transition-state theory on r2SCAN+rVV10 gives tetrakis(dimethylamido)hafnium adsorbed on a full inhibitor layer of acetic acid (bound by AcOH + OH* → C2H3O2* + H2O; 3.4 per nm²) on amorphous WO3 slab with a surface OH density of 4.1 per nm², modeling the native oxide on tungsten (in-plane cell area 1.46 nm², pressure of the gas 10 Pa) (remark: not checked against measurements; may be too low, as electrons probably enter the slab's coarsely sampled conduction band; one patch of a glass that a learned potential made; with estimated vibrations) a log10 of the equilibrium fractional coverage by the intact molecule, ignoring reactions (250 °C) of -5.3.

ωB97M-V//PBE0-D3(BJ) predicts that the gas-phase reaction GeMe3(NHiPr) → GeMe3 + NHiPr (remark: not checked against measurements) has a bond dissociation enthalpy at 298 K of 343.5 kJ/mol, a Gibbs energy of reaction at 298 K and 1 bar of 287 kJ/mol, a Gibbs energy of reaction at 500 K and 1 bar of 247 kJ/mol and a Gibbs energy of reaction at 700 K and 1 bar of 208 kJ/mol.

HSE06//r2SCAN+rVV10 predicts that amorphous HfO2 with 15.1 HF nm⁻² adsorbed on the clean surface (simulation cell with a 1.20 nm² cross-section parallel to the surface) (remark: a rebuilt layer, which a real surface needn't reach; one patch of a glass that a learned potential made) has a shift of the vacuum level from the unmodified surface (against the potential deep in the slab) of 0.44 eV.

transition-state theory on optB88-vdW//r2SCAN+rVV10 predicts that the reaction [C8H17O3P]H* + RuO4 → [C8H17O3P]ORuO2(OH)* at a full inhibitor layer of octylphosphonic acid (bound by OctPO3H2 + NH2* → PC8H18O3* + NH3; 4.3 per nm²), less one molecule per cell, on a-Si3N4 with an areal density of 4.3 per nm² for NH2 and 4.3 per nm² for NH (in-plane cell area 1.16 nm², pressure of the gas 10 Pa) (remark: not checked against measurements; an unconfirmed saddle; its edge-sharing tetrahedra may be unusually reactive; one patch of a glass that a learned potential made; the reference layer relaxed to a lower form; the slab has a lower form; with estimated vibrations) has a log10 of the net rate per site in s⁻¹, ignoring competing reactions (150 °C) of -6.1, a log10 of the net rate per site in s⁻¹, ignoring competing reactions (250 °C) of -4.8 and a log10 of the net rate per site in s⁻¹, ignoring competing reactions (350 °C) of -4.1.

rev-vdW-DF2 predicts that an ordered monolayer of the alkyne C14H26 (Si-H* + R-C≡CH → Si-CH=CHR*, R = dodecyl) on Si(111), with one H on each top Si atom (5.21 molecules per nm², 2 per cell) (remark: not checked against measurements) has a reaction energy per molecule (from the uncoated surface and the gas, negative if favourable) of -2.44 eV and a reaction energy per area (from the uncoated surface and the gas, negative if favourable) of -12.7 eV/nm².

r2SCAN+rVV10 predicts that the etch step (*Si)2GeCl2 + HCl(g) → (*Si)GeCl3 + *SiH (HCl breaking the Ge-Si back bond; once the site has reacted with 1 Cl2) on Cl-terminated Si0.5Ge0.5(100)-(2×1) surface with one Cl per dimer atom (initial Ge site coordination: 2 Cl at 2.14/2.24 Å + 2 Si at 2.37/2.46 Å, A_cell = 1.22 nm²) (remark: includes the strain of a crowded layer; one random arrangement of the alloy) has a length of the new Ge-Cl bond in the product of 2.15 Å and a length of the new Si-H bond in the product of 1.48 Å.

PBE0-D3(BJ)//ωB97X-D3(BJ) gives the gas-phase ligand exchange Rh(C2H4)2Cp + Al(CH3)3 → Rh(C2H4)2(CH3) + Al(CH3)2Cp (remark: not checked against measurements) a reaction enthalpy at 298 K of 120.8 kJ/mol.

optB88-vdW//rev-vdW-DF2 predicts that AlH(hfac) adsorbed on Al-terminated θ-CuAl2(001) (hfac: hexafluoroacetylacetonate) (remark: the same calculation in rev-vdW-DF2 missed its lab check) has a formation energy (against Al(s), H2O(g), CH4(g), HF(g) and H2(g)) of 5.50 eV.

ωB97M(2)//PBE0-D3(BJ) gives the gas-phase reaction LaCp2(iPr) → LaCp2 + iPr (remark: not checked against measurements) a bond dissociation enthalpy at 298 K of 240.6 kJ/mol.

ωB97M-V//ωB97X-D3(BJ) gives gaseous ReO3 (name: rhenium trioxide) (remark: not checked against measurements) an adiabatic ionization energy of 10.75 eV, a vertical electron affinity of 3.38 eV, an adiabatic electron affinity of 3.61 eV and an anion vertical detachment energy of 3.77 eV.

r²SCAN gives C trapped at a vacancy of Au in cubic Al2Au (Fm-3m) (remark: not checked against measurements) a log10 of the vacancies per host atom needed to trap half of the C (100 °C) of -38.0, a log10 of the vacancies per host atom needed to trap half of the C (400 °C) of -21.8 and a log10 of the vacancies per host atom needed to trap half of the C (800 °C) of -14.4.

PBE0-D3(BJ)//ωB97X-D3(BJ) predicts that the gas-phase dissociative ionization e⁻ + IrCp(thf) → Ir(thf) + Cp⁺ + 2 e⁻ (thf: tetrahydrofuran) (remark: not checked against measurements; includes a large, rough spin-orbit shift; a ground state's spin is unsure) has a thermochemical threshold energy at 0 K of 11.82 eV.

PBE0-D3(BJ) on r2SCAN+rVV10 geometries predicts that the reaction Zr-O + H2O → Zr-OH + H-O of one molecule with one Zr-O bond in amorphous Zr2Al2O7 (at one 2.18 Å bond picked for a low transition state, with the attacked Zr bonded to 6 O, and the leaving O to 3 Zr at angles of 104° and 133° to the bond) (remark: the same calculation in r2SCAN+rVV10 missed its lab check on reaction energies; a learned potential made the glass; other bonds change too; the search is unsure in glasses with a metal; the attacked bond doesn't fully break) has a reaction energy (from the free gas and the empty glass, negative if favourable) of -0.48 eV.

r²SCAN predicts that an O atom (bonded to 2 In and 1 Ga; 3.52 Å from the defect) at interstitial H (charge -1; as a hydroxyl; nearest metals In at 2.5 Å, In at 2.7 Å, Zn at 2.8 Å, In at 2.8 Å and In at 3.1 Å) in low-density a-InGaZnO4 (ρ = 5.24 g/cm³) (remark: such values missed their lab check; a learned potential made the glass; metals trap two of the electrons, and in HSE06 such forms are almost never as stable as charge +1; includes a lasting rearrangement of the glass) has a quadrupole coupling C_Q of ¹⁷O of 5.46 MHz and a field-gradient asymmetry η of 0.33.

transition-state theory on rev-vdW-DF2//r2SCAN+rVV10 predicts that the reaction O-H* + MoO2Cl2 → O-MoO2Cl* + HCl at a full inhibitor layer of butyltrihydroxysilane (bound by Si(nBu)(OH)3 + OH* → SiC4H11O3* + H2O; 3.6 per nm²) on amorphous Al2O3 surface with an OH density of 7.2 nm⁻² (in-plane cell area 1.11 nm², pressure of the gas 10 Pa) (remark: not checked against measurements; from a constrained structure, not a true saddle; one patch of a glass that a learned potential made; the slab has a lower form; with estimated vibrations) has a log10 of the rate constant of the reaction from the adsorbed state in s⁻¹ (400 °C) of 5.2.

B2GP-PLYP-D3(BJ)//ωB97X-D3(BJ) predicts that gaseous GaCl3(thf) (name: trichloro(tetrahydrofuran)gallium) (remark: not checked against measurements) has a vertical ionization energy of 10.74 eV, an adiabatic ionization energy of 9.96 eV, an adiabatic electron affinity (the anion is in loosely held pieces) of 0.91 eV and an anion vertical detachment energy (the anion is in loosely held pieces) of 3.43 eV.

HSE predicts that interstitial H near the interface of amorphous Al2O3 on amorphous SiO2 (2.1 Å into the amorphous Al2O3 from interface 1, bonded to 1 O at charge +1, bonded to 2 Al at charge -1) (remark: one site in one model; a metastable level; its depth differs with its charge; this method missed its lab check; includes rebonding) has a vertical level above valence band of amorphous Al2O3 (charge 0 to -1) of 5.17 eV, a relaxation energy after the vertical transition (charge 0 to -1) of 3.26 eV, a vertical level above valence band of amorphous Al2O3 (charge -1 to 0) of 0.02 eV, a relaxation energy after the vertical transition (charge -1 to 0) of 1.90 eV and a mass-weighted displacement ΔQ between the charge states (0/-1) of 4.8 amu^½ Å.

r2SCAN with HSE06 band edges gives manganese incorporated on the gallium sublattice in monoclinic Ga2O3 (Wyckoff position 4i, 6-fold coordinated by O at 2.00 Å on average, Δμi = 0 for all elements (elemental references)) (remark: not checked against measurements) a formation energy with Fermi level in mid gap of -0.42 eV and a most stable charge with Fermi level in mid gap of 1 e.

RPBE predicts that interstitial H at the metastable form of the coincidence interface of NiAl(110) with N-terminated wurtzite AlN(000-1) (one solute per 0.93 nm² of interface, lattice-matched at 8:11 surface cells with a 12.4° twist, mismatch strain of 3.7% and -2.7% taken up by AlN) (remark: not checked against measurements; an idealized interface, with no sites tried inside the AlN; the clean interface may be only metastable) has a segregation energy from an interstitial site in bulk NiAl (negative if bound) (most stable site) of -0.70 eV.

RPBE//r2SCAN+rVV10 predicts that the reaction PhCOOH → C7H5O2* + H* (by C-H scission; PhCOOH = benzoic acid) on clean (111) facet of Cu (cell footprint 0.88 nm²) (remark: not checked against measurements) has a reaction energy (from the separated reactants to the adsorbed products) of 2.17 eV.

r2SCAN+rVV10 predicts that the reaction Sb (adatom) + Si (top layer) → Sb (top layer) + Si (adatom) (incorporation of an adatom) on unpassivated, adsorbate-free Si(001) surface, 2×1 (cell cross-section 2.36 nm² parallel to the surface) (remark: not checked against measurements) has an incorporation energy (negative if favourable) of -0.30 eV.

PBE0-D3(BJ)/SMD//B3LYP-D4 with 12 explicit outer waters gives the reaction [Ir(NH3)(H2O)5]³⁺ ⇌ [Ir(NH3)(OH)(H2O)4]²⁺ + H⁺ in aqueous solution (remark: the same calculation in ωB97M-V/SMD missed its lab check; the method's mean absolute error on like measurements is 2.2 log units) a pKa at 25 °C of 3.0.

r²SCAN predicts that an O atom (bonded to 1 In and 2 Ga; 3.07 Å from the defect) at an O vacancy (charge 0; the missing O was bonded to 1 In and 2 Ga; nearest metals In at 1.6 Å, Ga at 1.7 Å, Ga at 2.1 Å, Ga at 3.5 Å and Ga at 3.7 Å) in a-InGaZnO (In:Ga:Zn = 1:2:1) (remark: such values missed their lab check; a learned potential made the glass) has a quadrupole coupling C_Q of ¹⁷O of 4.56 MHz and a field-gradient asymmetry η of 0.20.

r2SCAN+rVV10+SOC gives Se_ads on free-standing monolayer penta-PdSe2 (remark: such values missed their lab check) a transition level above valence band (+1/0) of -0.63 eV, a transition level below conduction band (+1/0) of 2.24 eV, a transition level relative to the vacuum level (+1/0) of -6.24 eV, a transition level above valence band (0/-1) of 1.79 eV, a transition level below conduction band (0/-1) of -0.19 eV and a transition level relative to the vacuum level (0/-1) of -3.81 eV.

optB88-vdW//r2SCAN+rVV10 gives the reaction aniline → NHPh* + H* (by N-H scission) on clean (0001) facet of Ru (cell footprint 1.01 nm²) (remark: r2SCAN+rVV10 missed its lab check on barriers) an activation barrier (from the adsorbed state) of 0.94 eV and a transition-state energy (relative to the separated reactants) of -1.80 eV.

HSE predicts that the Cl_O defect in a-In-Ga-Zn-O with a cation ratio of In:Ga:Zn = 1:3:2 (remark: a learned potential made the glass; not checked against measurements) has a standard deviation over sites of the reaction energy of filling the O vacancy (from ½Cl2, charge 0 when empty and +1 when filled, Fermi level at the conduction band minimum) of 0.49 eV and a standard deviation over sites of the reaction energy of filling the O vacancy (from ½Cl2, charge +2 when empty and +1 when filled, Fermi level at the conduction band minimum) of 0.61 eV.

ωB97M-V//ωB97X-D3(BJ) predicts that the gas-phase dissociation GeCl3(OEt)⁺ → GeCl2(OEt)⁺ + Cl (remark: not checked against measurements; the ion is at best metastable) has a dissociation energy at 0 K of 1.73 eV.

B2GP-PLYP-D3(BJ)//ωB97X-D3(BJ) gives gaseous CClBrI (name: bromochloroiodomethyl radical) an adiabatic ionization energy of 7.67 eV.

HSE gives O-site Cl in amorphous In-Zn mixed oxide ([In]:[Zn] = 2:1) (at an O site originally bonded to Zn at 1.87 Å, In at 2.04 Å, Zn at 2.05 Å) (remark: a learned potential made the glass; not checked against measurements; one site in one model) a reaction energy of filling the O vacancy (negative if favourable) (from ½Cl2, charge 0 when empty and +1 when filled, Fermi level at the conduction band minimum) of -1.72 eV and a reaction energy of filling the O vacancy (negative if favourable) (from ½Cl2, charge +2 when empty and +1 when filled, Fermi level at the conduction band minimum) of -2.58 eV.

r2SCAN+rVV10 predicts that a freestanding (101)-oriented ZrO2 thin film 8 cation layers thick, cut from the ferroelectric orthorhombic Pca2_1 phase (polar c direction, ε∥ = +3% (biaxial), both faces bare) (remark: not checked against measurements; it may have no barrier to the lower form; only metastable) has a polar displacement in the film's middle as a share of the bulk's (along the bulk's direction) of 35 %, a polar displacement of the cations relative to the anions in the film's middle (in-plane magnitude) of 0.087 Å and a polar displacement of the cations relative to the anions in the film's middle (toward the positive face) of 0.049 Å.

LAK + Boltzmann transport with a constant mean free path predicts that tetragonal Ag2BaSn2 (I4/mmm) (at the r2SCAN equilibrium geometry) (remark: not checked against measurements) has a transverse orbital magnetoresistance Δρ/ρ (averaged over three axes, with field times mean free path at 100 T nm) of 0.82 %, a transverse orbital magnetoresistance Δρ/ρ (averaged over three axes, with field times mean free path at 1000 T nm) of 26 %, a longitudinal orbital magnetoresistance Δρ/ρ (averaged over three axes, with field times mean free path at 100 T nm) of 0.28 % and a longitudinal orbital magnetoresistance Δρ/ρ (averaged over three axes, with field times mean free path at 1000 T nm) of 9.4 %.

LAK on r2SCAN geometries predicts that an O atom (bonded to 2 In and 2 Zn; 3.58 Å from the defect) at an O vacancy holding one H (charge +1; as H on metal; the missing O was bonded to 2 In and 2 Zn; nearest metals Zn at 1.9 Å, In at 2.1 Å, In at 2.3 Å, Zn at 2.9 Å and Zn at 3.5 Å) in amorphous In-Zn-O with In:Zn = 1:2 (remark: such values missed their lab check; a learned potential made the glass) has a quadrupole coupling C_Q of ¹⁷O of 2.35 MHz.